First-principles data

crystal & symmetry & system & method & remark & result \\
\hline
a free-standing (112) film of 12 cation layers cut from tetragonal (P42/nmc) ZrO2 & - & indexed on a 3.6 × 3.6 × 5.2 Å cell, bare & r2SCAN+rVV10 & not checked against measurements & surface energy (mean of both faces) 1.91 J/m²; energy relative to the bulk monoclinic (P21/c) phase 427.9 meV per cation; energy of the crystal that it was cut from relative to the bulk monoclinic (P21/c) phase 60.9 meV per cation; magnitude of the difference between its faces' vacuum levels 0.00 eV \\
Al$_{3}$Nb (211) & I4/mmm & outer planes as cut: Al/Al/Al/Nb at depths of 0.0/0.4/0.8/1.3 Å, axes: 3.8 × 3.8 × 8.6 Å & RPBE//rev-vdW-DF2 & not checked against measurements & surface energy (at mid-range chemical potentials) 1.65 J/m² \\
β-Ga$_{2}$O$_{3}$ film (C2/m phase, (001) orientation, free-standing, 6 cation layers) & - & indices defined for lattice constants 12.2, 3.0, 5.8 Å, nothing adsorbed & one-shot HSE06 on r2SCAN+rVV10 orbitals and geometries & not checked against measurements & surface energy (mean of both faces) 1.45 J/m²; energy relative to the bulk β (C2/m) phase 280.4 meV per cation \\
AlNi (201) & Pm-3m & miscut from aluminum-terminated (100), not reconstructed, energetically preferred edge in PBEsol at the middle of the chemical potential range, most undercoordinated atom Al with 8 neighbors, 0.5 Al atoms per period short of the bulk-plus-terrace count & PBEsol & not checked against measurements & surface energy (chemical potentials midway between the pure elements' limits) 2.01 J/m² \\
m-HfO$_{2}$ (-101) slab in vacuum (P21/c, 8 cation layers) & - & each face with 1 O exchanged for NH per 35 Å² & one-shot HSE06 on r2SCAN+rVV10 orbitals and geometries & not checked against measurements & surface energy (mean of both faces, relative to the crystal and free NH3 and H2O at 0 K) 1.88 J/m²; energy relative to the bulk monoclinic (P21/c) phase and free NH3 and H2O at 0 K 509.2 meV per cation; energy change from the bare film (per O replaced by NH, taking up NH3 and giving off H2O, negative if favorable) 0.886 eV \\
4-cation-layer free-standing (10-10) slab of hexagonal wurtzite GaN (P63mc) & - & zero adsorbate coverage & r2SCAN on r2SCAN+rVV10 geometries & not checked against measurements & surface energy (mean of both faces) 1.87 J/m²; energy relative to the bulk wurtzite (P63mc) phase 482.0 meV per cation; magnitude of the difference between its faces' vacuum levels 0.00 eV \\
ZrSi$_{2}$ (011) & Cmcm & outer planes as cut: Zr/Si/Si/Zr at depths of 0.0/0.2/0.6/0.8 Å, axes: 3.7 × 14.8 × 3.7 Å & rev-vdW-DF2 & not checked against measurements & surface energy (at mid-range chemical potentials) 1.98 J/m²; surface energy (Si-poor limit) 1.96 J/m²; surface energy (Si-rich limit) 1.99 J/m² \\
unsupported (001) slab of rutile TiO$_{2}$ (space group P42/mnm) containing 10 cation layers & - & 2×2 supercell, 4 × (NH substituted for O) per 84 Å² cell on each surface & r2SCAN+rVV10 & not checked against measurements & surface energy (mean of both faces, relative to the crystal and free NH3 and H2O at 0 K) 2.49 J/m²; energy change from the bare film (per O replaced by NH, taking up NH3 and giving off H2O, negative if favorable) 1.072 eV \\
NbSi$_{2}$ (10-10) & P6$_{4}$22 & outer planes as cut: Si2/Nb/Si2/Si at depths of 0.0/0.7/1.3/2.0 Å & optB88-vdW//rev-vdW-DF2 & not checked against measurements & surface energy (at mid-range chemical potentials) 2.27 J/m² \\
WAl5 & P6322 & (10-11) surface, outer planes as cut: Al/Al/Al/Al at depths of 0.0/0.3/0.6/1.0 Å, number 1 by rising energy of 3 such terminations, which differ deeper down & rev-vdW-DF2 & not checked against measurements & surface energy (at mid-range chemical potentials) 1.59 J/m²; surface energy (Al-poor limit) 1.67 J/m²; surface energy (Al-rich limit) 1.52 J/m² \\
m-Hf$_{0.5}$Zr$_{0.5}$O$_{2}$ (111) slab in vacuum (P21/c, 8 cation layers) & - & Hf and Zr occupying alternate planes, relaxed in-plane cell vectors, as-cleaved areas used, adsorbate-free & r2SCAN+rVV10 & not checked against measurements & surface energy (mean of both faces) 1.61 J/m²; energy relative to the bulk monoclinic (P21/c) phase 307.3 meV per cation; magnitude of the difference between its faces' vacuum levels 0.03 eV \\
RuAl & Pm-3m & (301) surface, unreconstructed, vicinal to Al-ended (100), second lowest-energy edge termination in PBEsol at midway chemical potentials, whose least coordinated atom is Al with 8 neighbours, with 0.5 fewer Al atoms per period than the crystal and its terraces would have & RPBE on rescaled PBEsol geometries & not checked against measurements & surface energy (chemical potentials midway between the pure elements' limits) 1.62 J/m² \\
unsupported (110) slab of rutile SnO$_{2}$ (space group P42/mnm) containing 4 cation layers & - & under -2% biaxial strain, clean surfaces & PBEsol on r2SCAN+rVV10 geometries & not checked against measurements & surface energy (mean of both faces, relative to the equally strained crystal) 1.10 J/m²; energy relative to the bulk rutile (P42/mnm) phase without strain 422.9 meV per cation; energy of the equally strained crystal that it was cut from relative to the bulk rutile (P42/mnm) phase without strain 69.6 meV per cation; magnitude of the difference between its faces' vacuum levels 0.01 eV \\
WSi$_{2}$ (110) & - & C11b structure, unreconstructed & LDA on rescaled PBEsol geometries & not checked against measurements & surface energy 2.61 J/m² \\
RhSi (101) & Pnma & outer planes as cut: Rh2/Rh2/Si/Si at depths of 0.0/1.7/1.9/2.4 Å, axes: 5.6 × 3.1 × 6.4 Å & RPBE//rev-vdW-DF2 & not checked against measurements & surface energy (at mid-range chemical potentials) 3.41 J/m² \\
NiSi$_{2}$ (221) & - & fluorite-type, no reconstruction, stoichiometric stepped surface with (111) terraces ending in a full Si-Ni-Si layer, edge termination ranked most stable by PBEsol at the midpoint of the chemical potential range, minimum coordination number 6 (on Ni) & LDA on rescaled PBEsol geometries & not checked against measurements & surface energy 1.38 J/m² \\
AlMo$_{3}$ (100) & Pm-3n & outer planes as cut: AlMo2/Mo/AlMo2/Mo at depths of 0.0/1.2/2.5/3.7 Å & optB88-vdW//rev-vdW-DF2 & not checked against measurements & surface energy (at mid-range chemical potentials) 2.69 J/m² \\
unsupported (110) slab of rutile GeO$_{2}$ (space group P42/mnm) containing 6 cation layers & - & zero adsorbate coverage & r2SCAN+rVV10 & not checked against measurements & surface energy (mean of both faces) 1.45 J/m²; energy relative to the bulk rutile (P42/mnm) phase 270.5 meV per cation; magnitude of the difference between its faces' vacuum levels 0.00 eV \\